Calculated properties

- ScInCu2O4 [P2/m, #10], substitutional Cd on the In site, 1-in-4 replacement: PBE (remark: doubtful: it includes the strain energy of another functional's geometry) substitutional energy 1.55 eV
- InGaAsSb [R3m]: LDA DOS within ~0.2 eV of EF 0.109 states/eV per atom